Crystal & System & Theory & Remark & Result \\
\hline
Si substituting for Co at the asymmetric 61.9° grain boundary (1 -5 5)/(-7 -1 1) (Σ17) in fluorite CoSi2 & lowest arrangement found, 3.96 antisite atoms per nm² & r²SCAN & not checked against measurements & ⟨E$_{seg}$⟩ per antisite atom (bulk CoSi$_{2}$ substitutional reference, negative if bound) -0.43 eV \\
S substituting for Si at the coincidence interface of Si-terminated CoSi2(111) with Ta-terminated WC-type TaN(0001) & one solute atom per 0.86 nm², matched at 7:12 surface cells, rotated by 10.9°, TaN strained by -2.2% and -2.2% & RPBE & not checked against measurements; an idealized interface, with no sites tried inside the TaN & impurity segregation energy at the most favourable site with respect to a substitutional lattice site in bulk CoSi$_{2}$ (negative = exothermic) -0.93 eV \\